compound, space group, system, method, result, experiment
Ni3CuAl2, P3m1, -, PET-OMat-S (machine-learned potential), heat of formation -0.06 eV per atom, -
NbAgCo3Ni, R3m, under biaxial strain of -0.75% in the (0001) plane, r2SCAN, out-of-plane strain normal to (0001) 0.533 %, -
PdCu4, I4/m, -, PET-OMat-S (machine-learned potential), heat of formation -0.08 eV per atom, -
La2Ni3Sn, P-6m2, -, r2SCAN, "near-Fermi-level density of states (DOS, window half-width ≈ 0.2 eV) 0.752 states/eV per atom; Drude plasma energy ħω_p averaged over directions 3.184 eV; basal-plane Drude plasma energy ħω_p 3.524 eV; c-axis Drude plasma frequency 2.361 eV; direction-averaged ρλ 18.18 10⁻¹⁶ Ω m²; (ρλ)_ab 14.92 10⁻¹⁶ Ω m²", -
CsTlTiCl5Br, Imm2, -, HSE06, D_calc 3.750 g/cc; average distance from each atom to its closest neighbor 2.612 Å; a-axis lattice constant 7.169 Å; lattice parameter b 7.526 Å; cell length c 10.54 Å; average Ti-site bond length (6 nearest neighbors) 2.371 Å, -
YRuGa5, P4/mmm, -, r2SCAN, "near-Fermi-level density of states (DOS, window half-width ≈ 0.2 eV) 0.312 states/eV per atom", -
BN, Fm-3m, -, r2SCAN+D3(BJ), calculated energy gap 1.41 eV, "BN (hexagonal (h-BN), P63/mmc): band gap 5.8 eV (reflection)"
RhCu2Zn3, P4/mmm, -, PBEsol, ρ(300 K) 7.3 μΩ·cm, -
β-W, -, -0.5% uniaxial strain parallel to [110], r2SCAN, D_calc 18.96 g/cc; average distance from each atom to its closest neighbor 2.597 Å; shortest bond length from W to its first coordination sphere 2.524 Å; longest W–X distance (X = first-shell neighbor) 3.099 Å; mean ε_trans 0.164 %, "unstrained W (β (A15, Cr3Si type), Pm-3n): density 19.1 g/cm³ (pycnometric)"
Mg2ScPd3, P4/mmm, +1.5% uniaxial strain along [110], PBEsol, lowest ω_opt(Γ) (< 0 if imaginary) 90.79 cm^-1, -
Cd6Se4TeS, Cm, -, HSE06, CBM effective mass 0.11 mₑ, -
BaCa3S4, Cmmm, strained +1.5% in shear between [001] and [100], PBEsol, energy relative to the unstrained structure 0.894 meV atom⁻¹; shearing stress 0.772 GPa, -